First-principles data

Ba2IrPt3Sb4 [P-4m2, No. 115] / DFT (r2SCAN) / absorptive part of the interband relative permittivity at 3 eV 8.1 / absorptive part of the interband relative permittivity at 5 eV 8.5
Na4Ge2S5 [P-1, No. 2] / DFT (r2SCAN) / energy spacing of the two uppermost valence bands 0.17 eV